At the SCAN level, ScBi₂FeO₆ (scandium bismuth iron oxide) (R3, no. 146) (+0.75% axial strain in the [0001] direction) (remark: not the ground state) shows a magnetic moment per atom of 0.50 μB/atom.